## Ti2GaN [P63/mmc], W substituting for Ti, 1 in 16
vdW-DF-cx results
remark: doubtful: it includes the strain energy of another functional's geometry
energy of substitution: 2.2 eV